DFT results

Compound & Symmetry & Theory & Result \\
\hline
Y3HfZr2N6 & C2/m & DFT (r2SCAN) & mean Bader basin volume (Y) 12.8 Å³; mean Bader basin volume (Hf) 11.2 Å³; mean Bader basin volume (Zr) 11.6 Å³; mean Bader basin volume (N) 14.0 Å³ \\
Ca2NiIrSn2 & Ibam, #72 & DFT (r2SCAN) & mean Bader basin volume (Ca) 15.1 Å³; mean Bader basin volume (Ni) 16.3 Å³; mean Bader basin volume (Ir) 24.5 Å³; mean Bader basin volume (Sn) 33.0 Å³ \\
HoNi10Si2 & P4/nmm, #129 & DFT (r2SCAN) & mean Bader basin volume (Ho) 13.9 Å³; mean Bader basin volume (Ni) 11.6 Å³; mean Bader basin volume (Si) 10.9 Å³ \\
BaMgAu2Ga & I-4m2, #119 & DFT (r2SCAN) & mean Bader basin volume (Ba) 26.6 Å³; mean Bader basin volume (Mg) 7.2 Å³; mean Bader basin volume (Au) 33.1 Å³; mean Bader basin volume (Ga) 20.0 Å³ \\
K3Mg2H7 & I4/mmm, #139 & DFT (r2SCAN) & mean Bader basin volume (K) 20.6 Å³; mean Bader basin volume (Mg) 6.1 Å³; mean Bader basin volume (H) 14.0 Å³ \\
MgRh2Sn2 & P4/mbm, #127 & DFT (r2SCAN) & mean Bader basin volume (Mg) 6.7 Å³; mean Bader basin volume (Rh) 21.3 Å³; mean Bader basin volume (Sn) 20.3 Å³ \\
RuPt & Pmmn, #59 & DFT (r2SCAN) & mean Bader basin volume (Ru) 13.2 Å³; mean Bader basin volume (Pt) 15.5 Å³ \\
LaSnS & P4/nmm & r²SCAN+rVV10 & mean Bader basin volume (La) 21.8 Å³; mean Bader basin volume (Sn) 29.7 Å³; mean Bader basin volume (S) 27.9 Å³ \\
Ti5RhGa2 & I4/mmm, #139 & DFT (r2SCAN) & mean Bader basin volume (Ti) 12.0 Å³; mean Bader basin volume (Rh) 24.4 Å³; mean Bader basin volume (Ga) 20.0 Å³ \\
Ta2Nb2Ru & I4/mmm, #139 & DFT (r2SCAN) & mean Bader basin volume (Ta) 16.3 Å³; mean Bader basin volume (Nb) 16.6 Å³; mean Bader basin volume (Ru) 19.3 Å³ \\
ScPtB4 & Pbam & DFT (r2SCAN) & mean Bader basin volume (Sc) 9.7 Å³; mean Bader basin volume (Pt) 16.6 Å³; mean Bader basin volume (B) 8.3 Å³ \\
BaNiGe & Pnma, #62 & DFT (r2SCAN) & mean Bader basin volume (Ba) 28.8 Å³; mean Bader basin volume (Ni) 17.9 Å³; mean Bader basin volume (Ge) 29.0 Å³ \\